First-principles data

When polar Pca2₁ HfO2 containing Ni on 3.12% of cation sites together with compensating O-site vacancies on 1.56% of O sites (fully relaxed, one Hf31NiO63 special quasirandom structure (SQS), single-domain, x_1 along the long axis and x_3 along P, with P referenced to fluorite) is calculated with r2SCAN+rVV10 (remark: not checked against measurements), the elastic constant C44 is 92 GPa, the elastic constant C55 is 90 GPa and the elastic constant C66 is 129 GPa.

When a Ta atom (in Cl3Ta; bonded to 3 Cl, and to 4 Mo of the surface) of reacted TaCl5 (split into Cl3Ta (on Mo) and 2 × Cl (on Mo)) on bare Mo(110) (coverage 0.89 per nm²) is calculated with r2SCAN ΔSCF on r2SCAN+rVV10 geometries (remark: not checked against measurements; other products may be lower; less sure for a transition metal in a compound), the core-level Ta 4f7/2 binding-energy shift (relative to Ta bonded to 5 Cl in gaseous TaCl5, after adding the adsorbate-free surface's work function) is -5.61 eV, the initial-state part of the Ta 4f7/2 shift (relative to Ta bonded to 5 Cl in gaseous TaCl5, after adding the adsorbate-free surface's work function) is -2.35 eV and the final-state (screening) part of the Ta 4f7/2 shift (relative to Ta bonded to 5 Cl in gaseous TaCl5, after adding the adsorbate-free surface's work function) is -3.26 eV.

When the 9 non-hydroxyl O atoms (those within 4 Å of the defect) at interstitial H (charge -1; as a hydroxyl; nearest metals Zn at 2.3 Å, In at 2.5 Å, In at 2.8 Å, Zn at 2.8 Å and Ga at 3.1 Å) in non-crystalline In–Ga–Zn oxide with [In]:[Ga]:[Zn] = 1:1:2 is calculated with r²SCAN (remark: not checked against measurements; a learned potential made the glass; it may ionize in a larger cell; metals trap two of the electrons, and in HSE06 such forms are almost never as stable as charge +1; includes a lasting rearrangement of the glass; without the cell's charged background, about 0.2 eV higher per unit of positive charge), the mean initial-state O 1s binding-energy shift (relative to the same atoms without the defect) is 0.12 eV.

When a single Mo adatom on the Ta_0.75Pd_0.25 top layer of Ta(110) is calculated with RPBE (remark: the same calculation in r2SCAN+rVV10 missed its lab check on metal adatoms; the added element's arrangement is assumed), the adsorption energy from the free atom (negative if bound) is -4.308 eV.

We ran r2SCAN+rVV10 on the band of the antisymmetric Si-Cl stretch of Cl bonded to Si (2 modes per cell) at the reacting site after the step Si-H* + SiCl4 → Si-SiCl3* + HCl on H-saturated Si(100)-2×1 (two H per dimer, one on each Si) (in-plane cell area of 1.2 nm²) (remark: the product may have lower forms) and found that its harmonic wavenumber (intensity-weighted mean) is 567 cm-1 and its harmonic wavenumber with D in place of H is 567 cm-1.

When tricarbonyl(1,3-cyclohexadiene)ruthenium adsorbed on a full inhibitor layer of (dimethylamino)trimethylsilane (bound by SiMe3(NMe2) → SiC5H14N* + ½ H2; 1.9 per nm²), less one molecule per cell, on Ru(0001) (clean surface) (A = 1.57 nm² per cell) is calculated with rev-vdW-DF2//r2SCAN+rVV10 (remark: not checked against measurements; the inhibitors move aside, over an unknown barrier), the molecular adsorption energy (negative if bound) is -3.35 eV.

We ran r2SCAN+rVV10 on polar o-ZrO2 co-doped on the cation sublattice with Sc (6.25%) and Mo (3.12%) (cell and ions relaxed to zero stress, single Zr29Sc2MoO64 SQS cell) and found that its mean static permittivity (at fixed strain) is 26.3, its static permittivity along the long axis a (at fixed strain) is 21.7, its static permittivity along b (at fixed strain) is 28.1 and its static permittivity along the polar axis c (at fixed strain) is 29.2.

When the etch step (*O)SiCl3 + HCl(g) + H2O(g) → *OH + H2O(g) + SiCl4(g) (HCl breaking the last Si-O back bond, with H2O as the proton's relay; once the site has reacted with 2 HCl) on amorphous SiO2 with a surface OH density of 4.1 nm⁻² (Si center, neighbors before reaction O (1.61 Å), Cl (2.01 Å), Cl (2.03 Å) and Cl (2.04 Å), scission of the 1.61 Å bond, 1.45 nm² cell) is calculated with HSE06-D3(BJ)//r2SCAN+rVV10 (remark: r2SCAN+rVV10 missed its lab check on barriers; a proton is already shared or passed in the adsorbed state; one patch of a glass that a learned potential made; one site of one small amorphous model; the surface is metastable, as it has a lower form), the activation barrier (from the adsorbed state) is 1.31 eV and the overall barrier (largest rise from any state to a later one, desorption included) is 1.38 eV.

We ran r2SCAN+rVV10 on Ag on Ta(100) in pseudomorphic registry and found that its biaxial misfit strain (positive if stretched) (against its own fcc (100)) is 14.3 % and its biaxial misfit strain (positive if stretched) (against bcc (100) at the same volume per atom) is 1.8 %.

When SiICH2CHCH2(ads) → SiCH2CHCH2(ads) + I(ads) on NiSi(111) with mixed Ni/Si termination is calculated with r2SCAN+rVV10//rev-vdW-DF2 (remark: the same calculation in rev-vdW-DF2 missed its lab check; the surface itself rearranges; the saddle has no imaginary mode on a rigid slab), the activation barrier from the adsorbed reactant is 0.03 eV.

We ran GGA-PBEsol on interstitial N at the (131) twin boundary in C54 TiSi2 (one solute per 0.73 nm² of boundary, lattice parameters ordered a < b < c) (remark: not checked against measurements) and found that its segregation energy from an interstitial site in bulk TiSi2 (negative if bound) (most stable site) is -1.08 eV.

When gaseous Sn(NMe2)4 (name: tetrakis(dimethylamido)tin (TDMASn)) is calculated with ωB97X-D3(BJ), the zero-point energy is 8.953 eV.

When CH3Cl/Rh(111) is calculated with optB88-vdW//rev-vdW-DF2 (remark: the same calculation in rev-vdW-DF2 missed its lab check), the adsorption energy (negative if bound) is -0.63 eV and the formation energy (against CH4(g), HCl(g) and H2(g)) is 0.19 eV.

We ran HSE06//r2SCAN+rVV10 on the reaction OH(surface) + 1/2 F2(g) → F(surface) + 1/2 O2(g) + 1/2 H2(g) on restructured, hydroxylated h-La2O3(0001) surface bearing OH, after OH-to-F exchange at 0.8 sites per nm² (surface area of 1.20 nm² per cell) (remark: not checked against measurements) and found that its mean reaction energy (from zero up to this coverage) is -1.25 eV.

We ran HSE06 on r2SCAN geometries on an O atom (bonded to 1 In, 2 Ga and 1 Zn; 2.93 Å from the defect) at an O vacancy holding two H (charge +2; as one H on metal and a hydroxyl; the missing O was bonded to 2 Ga and 1 Zn; nearest metals Ga at 1.8 Å, Ga at 1.9 Å, Zn at 2.5 Å, Zn at 3.9 Å and Ga at 3.9 Å) in InGaZnO4 in the amorphous state (remark: such values missed their lab check; a learned potential made the glass) and found that its quadrupole coupling C_Q of ¹⁷O is 3.17 MHz.

When the reaction triazole* → triazole at a full inhibitor layer of 1,2,4-triazole (bound by triazole + OH* → C2H2N3* + H2O; 2.7 per nm²) on amorphous Al2O3 with 7.2 OH/nm² (A = 1.11 nm² per cell) is calculated with transition-state theory on optB88-vdW//r2SCAN+rVV10 (remark: r2SCAN+rVV10 missed its lab check on layers' densities and losses; one patch of a glass that a learned potential made; the saddle may be that of another motion; the slab has a lower form), the log10 of the net rate per site in s⁻¹, ignoring competing reactions (150 °C) is -4.3, the log10 of the net rate per site in s⁻¹, ignoring competing reactions (250 °C) is 0.0, the log10 of the net rate per site in s⁻¹, ignoring competing reactions (350 °C) is 2.8 and the log10 of the net rate per site in s⁻¹, ignoring competing reactions (450 °C) is 4.9.

We ran ωB97M-V//ωB97X-D3(BJ) on dissociative attachment of an electron to the isolated 1:1 pyridine adduct of CoCl2 to give the CoCl2⁻ anion and free pyridine (py: pyridine) (remark: not checked against measurements) and found that its thermochemical threshold energy at 0 K is -1.24 eV.

When InMe3 adsorbed on W(110), with half a layer of O in threefold hollows (2×1) (adsorbed without dissociation, 0.88/nm²) is calculated with rev-vdW-DF2 (remark: not checked against measurements; at best metastable, as a reacted form is lower in r2SCAN+rVV10), the adsorption energy (negative if bound) is -0.71 eV.

When an O atom (bonded to 2 In and 1 Ga at 2.03 to 2.16 Å) in non-crystalline In–Ga–Zn oxide with [In]:[Ga]:[Zn] = 4:2:3 (defect-free quenched configuration #2) is calculated with r2SCAN with semicore states (remark: such values missed their lab check; a learned potential made the glass), the quadrupole coupling C_Q of ¹⁷O is 4.20 MHz.

When an isolated pair of neutral Nb and In atoms (lowest electronic state found, head-on collision, by centre-of-mass energy) is calculated with scalar-relativistic LDA (remark: not checked against measurements), the distance of closest approach (at 1 eV) is 2.054 Å, the distance of closest approach (at 3 eV) is 1.947 Å, the distance of closest approach (at 10 eV) is 1.732 Å, the distance of closest approach (at 30 eV) is 1.485 Å, the distance of closest approach (at 100 eV) is 1.192 Å and the distance of closest approach (at 300 eV) is 0.934 Å.

We ran TASK on a stack of pseudomorphic GaP on Si(001) (at interface 1) (remark: not checked against measurements) and found that its conduction band offset (CBM of GaP less that of Si) is 0.46 eV.

We ran RPBE on r2SCAN+rVV10 geometries on an MFM capacitor at V = 0 (film: Pca21 HfO2 (001), both electrodes: Nb (110)) (8 cation layers thick, bcc Nb strained to match the film, single domain with abrupt interfaces, polarization relative to cubic fluorite) (remark: not checked against measurements) and found that its out-of-plane electric field in the film (negative if it opposes the polarization) is 1.3 MV/cm.

When gaseous NCl3 (name: nitrogen trichloride) is calculated with ωB97X-D3(BJ), the harmonic wavenumber (mode 1 of 6 in ascending order) is 278 cm-1, the harmonic wavenumber (mode 2 of 6 in ascending order) is 278 cm-1, the harmonic wavenumber (mode 3 of 6 in ascending order) is 373 cm-1, the harmonic wavenumber (mode 4 of 6 in ascending order) is 568 cm-1, the harmonic wavenumber (mode 5 of 6 in ascending order) is 761 cm-1 and the harmonic wavenumber (mode 6 of 6 in ascending order) is 762 cm-1.

We ran r2SCAN+rVV10 on one Nb atom on suspended graphene with a tetravacancy of one C and its three nearest neighbours, mono-H-terminated at all 6 rim atoms (at the top of the penetration barrier) and found that its deformation energy of the sheet is 1.50 eV.